{"formula": "MoNbN2", "sg": "P-31m", "xc": "r2SCAN meta-GGA", "remark": "doubtful", "excess enthalpy over a mechanical mixture of P63/mmc MoN and P63/mmc NbN [meV/atom]": -17.18}
{"formula": "PtTeCl2", "case": "neutral Pt monovacancy (V_Pt) in a sheet, supercell of 32 atoms", "xc": "HISS", "remark": "doubtful", "conduction band minimum below the vacuum level [eV]": 5.63}
{"formula": "Al4Ga3Ba2Si", "sg": "P-4m2", "xc": "HSE06 hybrid DFT", "remark": "doubtful", "electronic density of states near the Fermi level (within about 0.4 eV) [states/eV per atom]": 0.175}
{"formula": "gamma-H2CdO2", "case": "Ag incorporated on the Cd sublattice (Ag_Cd), 1/6 substitution", "xc": "r2SCAN meta-GGA", "cell spin magnetic moment [μ_B]": 1, "highest spin magnetic moment among all atomic sites [μ_B]": 0.482}
{"formula": "PtSnS", "sg": "Pca21", "case": "(100) surface, 6.1 Å film", "xc": "r2SCAN meta-GGA", "surface energy [J m⁻²]": 0.65}
{"formula": "Cr7V", "sg": "I4/mmm", "xc": "DFT (PBEsol)", "bulk elastic modulus [GPa]": 272}
{"formula": "scandium monogermanide", "sg": "Cmcm", "case": "As incorporated on the Ge sublattice (As_Ge), 12.5% As-doped", "xc": "r2SCAN meta-GGA", "electronic density of states near the Fermi level (within about 0.4 eV) [states/eV per atom]": 0.444}
{"formula": "GeS2", "sg": "Fdd2", "case": "Sn substituting for Ge (site 1 of 2), 1 in 12", "xc": "HLE16", "theoretical largest Eg near the Fermi energy [eV]": 2.764, "theoretical energy separation between the highest filled and lowest empty states [eV]": 2.764, "expt.": "undoped GeS2 (amorphous): optical gap 3.07 eV"}
{"formula": "MgSc2InN", "sg": "P4/mmm", "case": "neutral H interstitial, 30-atom cell", "xc": "DFT (PBEsol)", "electronic density of states near the Fermi level (within about 0.4 eV) [states/eV per atom]": 0.261}
{"formula": "Cu4Pd4Pt", "sg": "I4/mmm", "case": "neutral antisite Pt on the Cu sublattice (Pt_Cu), supercell of 27 atoms", "xc": "r2SCAN meta-GGA", "electronic density of states near the Fermi level (within about 0.4 eV) [states/eV per atom]": 0.882}
{"formula": "Cu7Ag2", "sg": "C2/m", "xc": "r2SCAN meta-GGA", "electronic density of states near the Fermi level (within about 0.4 eV) [states/eV per atom]": 0.287}
{"formula": "Co2ZrY", "sg": "P4/mmm", "case": "(110) surface plane, thickness t = 4.5 Å", "xc": "HSE06 hybrid DFT", "spin polarisation near the Fermi level [%]": 3.97}
{"formula": "Ti2B3", "sg": "Cmcm", "xc": "r2SCAN meta-GGA", "lattice parameter a [Å]": 3.238, "b [Å]": 18.99, "lattice parameter c [Å]": 3.032}
{"formula": "Zn2CdSe3", "sg": "Cc", "xc": "DFT (PBEsol)", "theoretical largest Eg near the Fermi energy [eV]": 0.915, "theoretical energy separation between the highest filled and lowest empty states [eV]": 0.915}
{"formula": "InZn2La4", "sg": "R-3m", "case": "(0001) surface plane, thickness t = 8.4 Å", "xc": "r2SCAN+SOC", "surface energy [J m⁻²]": 0.74}
{"formula": "baddeleyite titanium dioxide", "case": "Mg incorporated on the Ti sublattice (Mg_Ti), 1/8 substitution", "xc": "HSE06 hybrid DFT", "theoretical largest Eg near the Fermi energy [eV]": 1.977, "theoretical energy separation between the highest filled and lowest empty states [eV]": 0.000, "cell spin magnetic moment [μ_B]": 2, "highest spin magnetic moment among all atomic sites [μ_B]": 0.784, "expt.": "TiO2 (TiO2(B)): band gap 3.0 eV (n-type)"}
{"formula": "Pt14FeMo", "sg": "P4/mmm", "xc": "DFT (PBEsol)", "electronic density of states near the Fermi level (within about 0.4 eV) [states/eV per atom]": 1.073, "spin polarisation near the Fermi level [%]": -2.64, "highest spin magnetic moment among all atomic sites [μ_B]": 3.286}
{"formula": "Ni7Zr2", "sg": "C2/m", "case": "(001) surface plane, thickness t = 17.9 Å", "xc": "SOGGA", "remark": "doubtful: it includes the strain energy of another functional's geometry", "surface energy [J m⁻²]": 2.56}
{"formula": "Hg6SSe5", "sg": "P1", "case": "I incorporated on the Se sublattice (I_Se) (site 5 of 5), 1/10 substitution", "xc": "DFT (PBEsol)", "ΔE_sub [eV]": -0.04}
{"formula": "inverse spinel nickel aluminate", "sg": "Imma", "case": "neutral antisite Al on the Ni sublattice (Al_Ni), supercell of 28 atoms", "xc": "DFT (PBEsol)", "theoretical energy separation between the highest filled and lowest empty states [eV]": 0.000}
{"formula": "CuAl4", "sg": "R-3m", "case": "(10-11) surface, 4.9 Å film", "xc": "EAM (force field)", "surface energy [J m⁻²]": 1.14}
{"formula": "Fe4MoTa", "sg": "P-3m1", "case": "(10-10) surface plane, thickness t = 4.0 Å", "xc": "r2SCAN meta-GGA", "electronic density of states near the Fermi level (within about 0.2 eV) [states/eV per atom]": 1.076, "spin polarisation near the Fermi level [%]": -31.45, "highest spin magnetic moment among all atomic sites [μ_B]": 2.878}
{"formula": "Cu13Pd3", "sg": "Amm2", "case": "neutral antisite Pd on the Cu sublattice (Pd_Cu) (site 6 of 7), palladium-rich, 32 atoms/cell", "xc": "DFT-LDA", "remark": "doubtful: it includes the strain energy of another functional's geometry", "defect formation enthalpy ΔHf [eV]": -0.30}
{"formula": "Sr3Nb4O12", "sg": "Im-3", "case": "Ta substituting for Nb, 1 in 8", "xc": "r2SCAN meta-GGA", "electronic density of states near the Fermi level (within about 0.4 eV) [states/eV per atom]": 0.180}